DFT results

* rhombohedral Ti3Mo2 in R-3m, no. 166: SevenNet-0 (machine-learned potential) elastic constant C44 29.38 GPa, VRH Poisson's ratio 0.418, vL (polycrystal) 5.545 km s⁻¹, transverse wave speed cT in a polycrystalline solid 2.084 km s⁻¹, θD^el 279.0 K; vs measured: Ti0.6Mo0.4 (alloy, bcc (β), Im-3m): Debye temperature 365 K (calorimetric, low-temperature specific heat)
* trigonal KLaPbF6 in P3, no. 143: SevenNet-0 (machine-learned potential) elastic constant C44 21.40 GPa, VRH Poisson's ratio 0.298, vL (polycrystal) 3.640 km s⁻¹, transverse wave speed cT in a polycrystalline solid 1.953 km s⁻¹, θD^el 256.7 K
* BaSb2As2O11 in R-3m: MACE-MPA-0 (machine-learned potential) elastic constant C44 36.56 GPa, VRH Poisson's ratio 0.272, vL (polycrystal) 5.436 km s⁻¹, transverse wave speed cT in a polycrystalline solid 3.041 km s⁻¹, θD^el 396.9 K
* rhombohedral ordered Mg0.8Zn0.2S0.2Se0.8 in R3m, no. 160: MACE-MPA-0 (machine-learned potential) elastic constant C44 16.14 GPa, VRH Poisson's ratio 0.331, vL (polycrystal) 4.794 km s⁻¹, transverse wave speed cT in a polycrystalline solid 2.412 km s⁻¹, θD^el 272.9 K
* tetragonal ordered SnS0.2Se0.8 in I4/mmm, no. 139: SevenNet-l3i5 (machine-learned potential) elastic constant C44 10.71 GPa, VRH Poisson's ratio 0.317, vL (polycrystal) 3.672 km s⁻¹, transverse wave speed cT in a polycrystalline solid 1.899 km s⁻¹, θD^el 210.4 K
* tetragonal NbPd in P4/nmm, no. 129: DFT (PBEsol) elastic constant C44 93.19 GPa, direction-averaged Drude plasma frequency 5.163 eV, bare in-plane plasma frequency ωp,ab 5.559 eV, ħω_p,c 4.264 eV, orientation-averaged ρλ product 9.622 10⁻¹⁶ Ω m², bulk resistivity × MFP, basal plane 8.243 10⁻¹⁶ Ω m²
* chalcopyrite CuBSe2: DFT (r2SCAN) elastic constant C44 69.25 GPa, highest zone-center phonon frequency of the computed cell 580.4 cm^-1, VRH Poisson's ratio 0.266, vL (polycrystal) 5.467 km s⁻¹, transverse wave speed cT in a polycrystalline solid 3.088 km s⁻¹, θD^el 398.4 K
* tetragonal BaLaPd2 in P4/mmm, no. 123: PET-MAD-S 1.6 (machine-learned potential) elastic constant C44 7.53 GPa, VRH Poisson's ratio 0.371, vL (polycrystal) 2.948 km s⁻¹, transverse wave speed cT in a polycrystalline solid 1.335 km s⁻¹, θD^el 149.8 K
* cubic ordered Zr0.5Ti0.5Zn2 in F-43m, no. 216: DFT (PBEsol) elastic constant C44 69.38 GPa, maximum spin magnetic moment on a single atom 1.108 μ_B, VRH Poisson's ratio 0.262, vL (polycrystal) 5.374 km s⁻¹, transverse wave speed cT in a polycrystalline solid 3.052 km s⁻¹, θD^el 407.0 K
* tetragonal Mg2NbRh4In in P4/mmm, no. 123: DFT (PBEsol) elastic constant C44 93.64 GPa, VRH Poisson's ratio 0.319, vL (polycrystal) 5.413 km s⁻¹, transverse wave speed cT in a polycrystalline solid 2.788 km s⁻¹, θD^el 375.3 K
* Cd6Zn2Se5Te3 in P3m1: Stillinger-Weber (force field) elastic constant C44 22.66 GPa, VRH Poisson's ratio 0.290, vL (polycrystal) 3.820 km s⁻¹, transverse wave speed cT in a polycrystalline solid 2.077 km s⁻¹, θD^el 225.8 K
* Ag2CdPbO4 in I-42m: SevenNet-0 (machine-learned potential) (remark: doubtful: the cell is unstable against strain in DFT) elastic constant C44 12.99 GPa, VRH Poisson's ratio 0.431